According to DFT-PBEsol, FePtCdPb in P4mm, tetragonal (constrained to the FeNiCdPb lattice) has a density of states within about 0.2 eV of the Fermi energy of 0.966 states/eV per atom, an average v_F of 2.641 10⁵ m/s, a spin polarisation in the vicinity of the Fermi level of -65.42 % and a maximum local spin moment of 2.393 μ_B.
According to GFN1-xTB (tight binding), Co2Ni3Si10 in Immm, orthorhombic has a volume per atom of 14.3 Å^3/atom.
At the DFT-PBE level, In2AlAs3 in I-4m2, tetragonal shows a frequency of the lowest Γ-point optical mode (negative values denote imaginary frequencies) of 51.66 1/cm.
According to GLLB-SC, ordered Ga0.5Al0.5P in P3m1, trigonal (uniaxial strain ε = +1% along [0001]) has a directionally averaged hole effective mass (harmonic mean) of 0.358 m_0.
According to PBE+D3(BJ), Hf2P3I3 in Pm, monoclinic ((001)-plane biaxial strain: +1%) has a strain energy of 1.071 meV per atom and an average in-plane stress (tensile positive) of 0.619 GPa.
At the TPSS level, ordered Cd0.75Zn0.25 in Pm-3m, cubic shows a density of states within about 0.2 eV of the Fermi energy of 0.347 states/eV per atom.
According to DFT-PBEsol, TaMoN2 in P4/mmm, tetragonal (remark: doubtful) has a density of states within about 0.2 eV of the Fermi energy of 0.558 states/eV per atom and an average v_F of 6.068 10⁵ m/s.
At the MACE-MPA-0 (machine-learned potential) level, NiCd2Al in Pm, monoclinic shows a compression modulus of 55 GPa.
At the PET-MAD-S 1.6 (machine-learned potential) level, LaScS3 in Pnma, orthorhombic ((010)-plane biaxial strain: -1.5%) shows a volume per atom of 22.6 Å^3/atom.
At the MACE-MPA-0 (machine-learned potential) level, ordered Ta0.5Nb1.5VN3 in P3m1, trigonal ((0001)-plane biaxial strain: +1.5%) shows a volume per atom of 10.5 Å^3/atom.
At the DFT-PBE level, Ni3Os in I4/mmm, tetragonal shows a formation energy of 0.12 eV per atom.
At the DFT-r2SCAN level, TiSiC2 in P3m1, trigonal ((0001)-plane biaxial strain: +3%) shows a directionally averaged hole effective mass (harmonic mean) of 1.718 m_0, a strain energy of 23.55 meV per atom and an average in-plane stress (tensile positive) of 10.66 GPa.
According to PBE+U, Cs6MnO4 in P6_3mc, hexagonal has a net magnetic moment μ of 0.00 μ_B/atom.
According to HSE06@PBE, α-AlF3 in R-3c, rhombohedral has a calculated E_g of 10.19 eV. In the lab, it shows a band gap of 11.0 eV (approximate value).
At the rev-vdW-DF2 level, MgGe2TiTe5 in P3m1, trigonal ([1-100], [0001] shear strain component = +2.25%) shows a density of states within about 0.2 eV of the Fermi energy of 0.409 states/eV per atom, a spin polarisation in the vicinity of the Fermi level of 31.95 %, a maximum local spin moment of 0.246 μ_B, a strain energy of 0.347 meV per atom and a τ_shear of 0.190 GPa.
At the RPBE level, an isolated sheet of PtSe2 shows an EA of 4.22 eV.